First-principles data

When a Ga atom (neighbours O at 1.83, 1.83 and 1.83 Å; nearest metal In at 3.06 Å; 2.01 Å from the defect) at an O vacancy (charge +1; the missing O was bonded to 1 In, 2 Ga and 1 Zn; nearest metals In at 2.0 Å, Ga at 2.0 Å, Zn at 2.5 Å, Ga at 2.5 Å and Ga at 3.5 Å) in amorphous 3:2:1 indium-gallium-zinc oxide is calculated with r²SCAN (remark: a learned potential made the glass; this form is never the stable one in HSE06), the s-orbital spin population in the atom's PAW sphere is 0.035 electrons, the p contribution to the atom's net spin in its projector augmented-wave (PAW) sphere is 0.068 electrons and the spin-up minus spin-down d occupation in the atom's PAW sphere is 0.014 electrons.
When an O atom (neighbours In at 2.07 Å (which has 5 O), In at 2.15 Å (6 O), In at 2.17 Å (4 O), In at 2.27 Å (6 O); 2.79 Å from the defect) at an O vacancy (charge +1; the missing O was bonded to 3 In; nearest metals In at 2.0 Å, In at 2.2 Å, In at 2.3 Å, Ga at 3.3 Å and Ga at 3.7 Å) in InGaZnO4 in a low-density amorphous state at 4.75 g/cm³ is calculated with LAK on r²SCAN geometries (remark: a learned potential made the glass; this form is never the stable one in HSE06), the s-orbital spin population in the atom's PAW sphere is 0.009 electrons and the p contribution to the atom's net spin in its projector augmented-wave (PAW) sphere is 0.079 electrons.
When an O atom (neighbours Zn at 1.86 Å (which has 3 O), Ga at 1.94 Å (6 O), Zn at 1.97 Å (4 O); 2.3 Å from the defect) at interstitial H (charge 0; as H on metal; nearest metals Zn at 1.7 Å, Zn at 2.6 Å, Ga at 2.9 Å, Ga at 3.2 Å and Zn at 3.3 Å) in amorphous 1:2:1 indium-gallium-zinc oxide is calculated with r²SCAN (remark: a learned potential made the glass; the structure isn't a minimum in HSE06; this form is never the stable one in HSE06), the s-orbital spin population in the atom's PAW sphere is 0.007 electrons and the p contribution to the atom's net spin in its projector augmented-wave (PAW) sphere is 0.217 electrons.
We ran LAK on r²SCAN geometries on an O atom (neighbours Ga at 1.89 Å (which has 4 O), Ga at 1.95 Å (4 O), Ga at 2.11 Å (4 O), In at 2.38 Å (6 O); 2.81 Å from the defect) at an O vacancy (charge +1; the missing O was bonded to 2 In and 1 Ga; nearest metals Ga at 1.9 Å, In at 2.7 Å, Ga at 3.0 Å, Ga at 3.2 Å and In at 3.2 Å) in indium gallium oxide (amorphous, 1 In per 2 Ga) (remark: a learned potential made the glass; it may ionize in a larger cell; this form is never the stable one in HSE06) and found that its s-orbital spin population in the atom's PAW sphere is 0.009 electrons and its p contribution to the atom's net spin in its projector augmented-wave (PAW) sphere is 0.060 electrons.
We ran LAK on r²SCAN geometries on an In atom (neighbours O at 2.05, 2.14, 2.39 and 2.49 Å; nearest metal Ga at 3.24 Å; 2.65 Å from the defect) with the most spin in its sphere at an O vacancy holding one H (charge 0; as H on metal; the missing O was bonded to 2 In and 1 Ga; nearest metals Ga at 1.8 Å, In at 2.3 Å, In at 2.6 Å, In at 3.7 Å and In at 3.7 Å) in indium gallium oxide (amorphous, 1 In per 1 Ga) (remark: a learned potential made the glass; it may ionize in a larger cell; this form is never the stable one in HSE06) and found that its s-orbital spin population in the atom's PAW sphere is 0.243 electrons, its p contribution to the atom's net spin in its projector augmented-wave (PAW) sphere is 0.065 electrons and its spin-up minus spin-down d occupation in the atom's PAW sphere is -0.006 electrons.
We ran HSE06 on r²SCAN geometries on a Ga atom (neighbours O at 1.81, 1.85, 1.86 and 1.92 Å; nearest metal Ga at 2.90 Å; 4.75 Å from the defect) at an O vacancy (charge +1; the missing O was bonded to 1 In, 2 Ga and 1 Zn; nearest metals In at 2.1 Å, Ga at 2.4 Å, Zn at 2.6 Å, Ga at 2.8 Å and Zn at 3.2 Å) in amorphous 1:4:1 indium-gallium-zinc oxide (remark: a learned potential made the glass; this form is never the stable one in HSE06) and found that its s-orbital spin population in the atom's PAW sphere is 0.004 electrons, its p contribution to the atom's net spin in its projector augmented-wave (PAW) sphere is 0.004 electrons and its spin-up minus spin-down d occupation in the atom's PAW sphere is 0.000 electrons.
We ran LAK on r²SCAN geometries on an O atom (neighbours Zn at 1.98 Å (which has 5 O), Zn at 2.02 Å (4 O), In at 2.14 Å (5 O); 2.31 Å from the defect) at interstitial H (charge 0; as H on metal; nearest metals Zn at 1.7 Å, Zn at 2.4 Å, In at 2.8 Å, In at 3.1 Å and Zn at 3.2 Å) in indium zinc oxide (amorphous, 2 In per 1 Zn) (remark: a learned potential made the glass; the structure isn't a minimum in HSE06; this form is never the stable one in HSE06) and found that its s-orbital spin population in the atom's PAW sphere is 0.007 electrons and its p contribution to the atom's net spin in its projector augmented-wave (PAW) sphere is 0.153 electrons.
When a Zn atom (neighbours O at 1.92, 1.93, 1.99 and 2.08 Å; nearest metal Zn at 2.84 Å; 4.91 Å from the defect) at an O vacancy holding one H (charge 0; as H on metal; the missing O was bonded to 1 Ga and 3 Zn; nearest metals Ga at 1.8 Å, Zn at 1.9 Å, Zn at 2.4 Å, Zn at 2.7 Å and Ga at 2.9 Å) in amorphous 1:3:6 indium-gallium-zinc oxide is calculated with HSE06 on r²SCAN geometries (remark: a learned potential made the glass; it may ionize in a larger cell; this form is never the stable one in HSE06), the s-orbital spin population in the atom's PAW sphere is 0.005 electrons, the p contribution to the atom's net spin in its projector augmented-wave (PAW) sphere is 0.004 electrons and the spin-up minus spin-down d occupation in the atom's PAW sphere is 0.001 electrons.
We ran LAK on r²SCAN geometries on a Ga atom (neighbours O at 1.83, 1.84, 1.85 and 1.87 Å; H at 2.13 Å; nearest metal Ga at 2.78 Å; 2.13 Å from the defect) at interstitial H (charge 0; as H on metal; nearest metals Ga at 2.1 Å, Ga at 2.2 Å, Ga at 2.9 Å, Ga at 2.9 Å and In at 3.1 Å) in indium gallium oxide (amorphous, 1 In per 5 Ga) (remark: a learned potential made the glass; the structure isn't a minimum in HSE06; this form is never the stable one in HSE06) and found that its s-orbital spin population in the atom's PAW sphere is -0.006 electrons, its p contribution to the atom's net spin in its projector augmented-wave (PAW) sphere is -0.007 electrons and its spin-up minus spin-down d occupation in the atom's PAW sphere is 0.006 electrons.
We ran LAK on r²SCAN geometries on an O atom (neighbours Zn at 1.98 Å (which has 4 O), In at 2.01 Å (3 O), In at 2.11 Å (5 O); 3.01 Å from the defect) at an O vacancy (charge +1; the missing O was bonded to 3 In; nearest metals In at 1.7 Å, In at 2.2 Å, In at 2.3 Å, Ga at 3.1 Å and Zn at 3.4 Å) in amorphous 2:3:1 indium-gallium-zinc oxide (remark: a learned potential made the glass; this form is never the stable one in HSE06) and found that its s-orbital spin population in the atom's PAW sphere is 0.005 electrons and its p contribution to the atom's net spin in its projector augmented-wave (PAW) sphere is 0.044 electrons.
When a Zn atom (neighbours O at 1.93, 1.97, 2.01, 2.18 and 2.37 Å; nearest metal Ga at 2.95 Å; 4.99 Å from the defect) at an O vacancy holding one H (charge 0; as H on metal; the missing O was bonded to 2 Ga and 1 Zn; nearest metals Ga at 1.9 Å, Ga at 2.0 Å, Zn at 2.3 Å, Ga at 3.2 Å and Ga at 3.3 Å) in gallium zinc oxide (amorphous, 5 Ga per 1 Zn) is calculated with HSE06 on r²SCAN geometries (remark: a learned potential made the glass; it may ionize in a larger cell; this form is never the stable one in HSE06), the s-orbital spin population in the atom's PAW sphere is 0.005 electrons, the p contribution to the atom's net spin in its projector augmented-wave (PAW) sphere is 0.003 electrons and the spin-up minus spin-down d occupation in the atom's PAW sphere is 0.001 electrons.
When an O atom (neighbours Ga at 1.87 Å (which has 4 O), Ga at 1.88 Å (5 O), Ga at 1.92 Å (3 O); 2.99 Å from the defect) at an O vacancy (charge +1; the missing O was bonded to 3 Ga; nearest metals Ga at 1.7 Å, Ga at 2.0 Å, Ga at 2.3 Å, Ga at 3.1 Å and Ga at 3.2 Å) in amorphous Ga2O3 is calculated with HSE06 on r²SCAN geometries (remark: a learned potential made the glass; this form is never the stable one in HSE06), the s-orbital spin population in the atom's PAW sphere is 0.007 electrons and the p contribution to the atom's net spin in its projector augmented-wave (PAW) sphere is 0.057 electrons.
When an In atom (neighbours O at 2.09, 2.14, 2.17, 2.18, 2.29 and 2.29 Å; nearest metal Ga at 3.10 Å; 4.94 Å from the defect) at an O vacancy (charge +1; the missing O was bonded to 1 In, 1 Ga and 1 Zn; nearest metals Ga at 1.9 Å, Zn at 2.1 Å, Zn at 2.6 Å, In at 3.0 Å and Ga at 3.7 Å) in amorphous 2:1:2 indium-gallium-zinc oxide is calculated with r²SCAN (remark: a learned potential made the glass; this form is never the stable one in HSE06), the s-orbital spin population in the atom's PAW sphere is 0.003 electrons, the p contribution to the atom's net spin in its projector augmented-wave (PAW) sphere is 0.002 electrons and the spin-up minus spin-down d occupation in the atom's PAW sphere is 0.001 electrons.
When an O atom (neighbours Zn at 1.94 Å (which has 3 O), Zn at 2.06 Å (4 O), In at 2.11 Å (5 O), In at 2.22 Å (5 O); 2.9 Å from the defect) at an O vacancy (charge +1; the missing O was bonded to 1 In and 3 Zn; nearest metals Zn at 1.9 Å, Zn at 2.0 Å, Zn at 2.4 Å, In at 2.6 Å and Zn at 3.1 Å) in indium zinc oxide (amorphous, 1 In per 3 Zn) is calculated with r²SCAN (remark: a learned potential made the glass; it may ionize in a larger cell; this form is never the stable one in HSE06), the s-orbital spin population in the atom's PAW sphere is 0.005 electrons and the p contribution to the atom's net spin in its projector augmented-wave (PAW) sphere is 0.028 electrons.
When a Ga atom (neighbours O at 1.79, 1.86, 1.93 and 1.96 Å; nearest metal Ga at 3.11 Å; 3.97 Å from the defect) at an O vacancy holding one H (charge 0; as H on metal; the missing O was bonded to 2 Ga and 2 Zn; nearest metals Zn at 1.7 Å, Ga at 2.1 Å, Zn at 2.4 Å, Ga at 2.5 Å and Ga at 3.5 Å) in gallium zinc oxide (amorphous, 2 Ga per 1 Zn) is calculated with LAK on r²SCAN geometries (remark: a learned potential made the glass; this form is never the stable one in HSE06), the s-orbital spin population in the atom's PAW sphere is 0.005 electrons, the p contribution to the atom's net spin in its projector augmented-wave (PAW) sphere is 0.004 electrons and the spin-up minus spin-down d occupation in the atom's PAW sphere is 0.001 electrons.
When an In atom (neighbours O at 2.10, 2.12, 2.13, 2.19 and 2.21 Å; nearest metal Zn at 2.97 Å; 4.06 Å from the defect) at an O vacancy (charge +1; the missing O was bonded to 1 In, 1 Ga and 2 Zn; nearest metals Ga at 1.9 Å, In at 2.0 Å, Zn at 2.0 Å, Zn at 2.8 Å and Zn at 2.9 Å) in amorphous In-Ga-Zn oxide (In:Ga:Zn = 5:1:6) is calculated with LAK on r²SCAN geometries (remark: a learned potential made the glass; it may ionize in a larger cell; this form is never the stable one in HSE06), the s-orbital spin population in the atom's PAW sphere is 0.003 electrons, the p contribution to the atom's net spin in its projector augmented-wave (PAW) sphere is 0.001 electrons and the spin-up minus spin-down d occupation in the atom's PAW sphere is 0.000 electrons.
We ran LAK on r²SCAN geometries on an In atom (neighbours O at 2.04, 2.06, 2.20, 2.25, 2.43 and 2.45 Å; nearest metal Zn at 2.94 Å; 5.48 Å from the defect) at an O vacancy holding one H (charge 0; as H on metal; the missing O was bonded to 3 In and 1 Ga; nearest metals In at 1.8 Å, In at 1.9 Å, In at 2.5 Å, In at 3.3 Å and In at 3.4 Å) in amorphous 4:1:1 indium-gallium-zinc oxide (remark: a learned potential made the glass; it may ionize in a larger cell; this form is never the stable one in HSE06) and found that its s-orbital spin population in the atom's PAW sphere is 0.002 electrons, its p contribution to the atom's net spin in its projector augmented-wave (PAW) sphere is 0.001 electrons and its spin-up minus spin-down d occupation in the atom's PAW sphere is 0.001 electrons.
We ran LAK on r²SCAN geometries on an O atom (neighbours Zn at 2.04 Å (which has 4 O), In at 2.09 Å (4 O), In at 2.21 Å (6 O), In at 2.26 Å (6 O); 3.61 Å from the defect) at an O vacancy (charge +1; the missing O was bonded to 2 In and 1 Zn; nearest metals In at 2.0 Å, Zn at 2.1 Å, In at 2.2 Å, In at 3.1 Å and In at 3.3 Å) in indium zinc oxide (amorphous, 1 In per 1 Zn) (remark: a learned potential made the glass; it may ionize in a larger cell; this form is never the stable one in HSE06) and found that its s-orbital spin population in the atom's PAW sphere is 0.003 electrons and its p contribution to the atom's net spin in its projector augmented-wave (PAW) sphere is 0.040 electrons.
When a Zn atom (neighbours O at 1.87, 1.98, 1.98 and 2.06 Å; nearest metal Zn at 2.60 Å; 4.36 Å from the defect) at interstitial H (charge 0; as H on metal; nearest metals Zn at 1.7 Å, Zn at 1.8 Å, Zn at 2.1 Å, Zn at 3.5 Å and Ga at 3.5 Å) in amorphous In-Ga-Zn oxide (In:Ga:Zn = 2:1:3) is calculated with r²SCAN (remark: a learned potential made the glass; the structure isn't a minimum in HSE06; this form is never the stable one in HSE06), the s-orbital spin population in the atom's PAW sphere is -0.007 electrons, the p contribution to the atom's net spin in its projector augmented-wave (PAW) sphere is -0.003 electrons and the spin-up minus spin-down d occupation in the atom's PAW sphere is 0.044 electrons.
We ran HSE06 on r²SCAN geometries on an In atom (neighbours O at 2.08, 2.11, 2.16, 2.18 and 2.23 Å; nearest metal In at 3.30 Å; 2.34 Å from the defect) at an O vacancy (charge +1; the missing O was bonded to 4 In; nearest metals In at 2.2 Å, In at 2.3 Å, In at 2.4 Å, In at 2.5 Å and In at 3.2 Å) in amorphous 4:2:3 indium-gallium-zinc oxide (remark: a learned potential made the glass; it may ionize in a larger cell; this form is never the stable one in HSE06) and found that its s-orbital spin population in the atom's PAW sphere is 0.018 electrons, its p contribution to the atom's net spin in its projector augmented-wave (PAW) sphere is 0.007 electrons and its spin-up minus spin-down d occupation in the atom's PAW sphere is 0.004 electrons.
When an In atom (neighbours O at 2.07, 2.12, 2.14, 2.19 and 2.33 Å; nearest metal Ga at 3.00 Å; 2.27 Å from the defect) at an O vacancy (charge +1; the missing O was bonded to 2 In and 2 Zn; nearest metals In at 1.9 Å, In at 2.3 Å, Zn at 2.3 Å, Zn at 2.4 Å and Zn at 3.4 Å) in amorphous In-Ga-Zn oxide (In:Ga:Zn = 1:3:2) is calculated with HSE06 on r²SCAN geometries (remark: a learned potential made the glass; this form is never the stable one in HSE06), the s-orbital spin population in the atom's PAW sphere is 0.009 electrons, the p contribution to the atom's net spin in its projector augmented-wave (PAW) sphere is 0.000 electrons and the spin-up minus spin-down d occupation in the atom's PAW sphere is 0.001 electrons.
We ran LAK on r²SCAN geometries on an O atom (neighbours Zn at 1.93 Å (which has 3 O), Zn at 1.93 Å (4 O), Zn at 1.99 Å (4 O), Zn at 2.27 Å (4 O); 2.51 Å from the defect) at interstitial H (charge 0; as H on metal; nearest metals Zn at 1.7 Å, Zn at 1.9 Å, Ga at 2.9 Å, Zn at 3.6 Å and Ga at 3.7 Å) in amorphous Ga-Zn oxide (Ga:Zn = 1:2) (remark: a learned potential made the glass; the structure isn't a minimum in HSE06; this form is never the stable one in HSE06) and found that its s-orbital spin population in the atom's PAW sphere is 0.004 electrons and its p contribution to the atom's net spin in its projector augmented-wave (PAW) sphere is 0.114 electrons.
We ran r²SCAN on a Zn atom (neighbours O at 1.83, 1.93 and 2.02 Å; nearest metal Zn at 2.80 Å; 3.68 Å from the defect) at an O vacancy holding one H (charge 0; as H on metal; the missing O was bonded to 4 Zn; nearest metals Zn at 1.7 Å, Zn at 2.1 Å, Zn at 2.2 Å, Zn at 2.7 Å and Ga at 3.2 Å) in amorphous Ga-Zn oxide (Ga:Zn = 1:5) (remark: a learned potential made the glass; it may ionize in a larger cell; this form is never the stable one in HSE06) and found that its s-orbital spin population in the atom's PAW sphere is 0.007 electrons, its p contribution to the atom's net spin in its projector augmented-wave (PAW) sphere is 0.003 electrons and its spin-up minus spin-down d occupation in the atom's PAW sphere is -0.001 electrons.
When an In atom (neighbours O at 2.08, 2.14, 2.16, 2.18 and 2.25 Å; nearest metal In at 3.27 Å; 4.51 Å from the defect) at an O vacancy (charge +1; the missing O was bonded to 2 In and 1 Ga; nearest metals In at 1.9 Å, In at 2.1 Å, Ga at 2.3 Å, In at 3.3 Å and In at 3.7 Å) in amorphous 3:1:2 indium-gallium-zinc oxide is calculated with r²SCAN (remark: a learned potential made the glass; it may ionize in a larger cell; this form is never the stable one in HSE06), the s-orbital spin population in the atom's PAW sphere is 0.005 electrons, the p contribution to the atom's net spin in its projector augmented-wave (PAW) sphere is 0.002 electrons and the spin-up minus spin-down d occupation in the atom's PAW sphere is 0.001 electrons.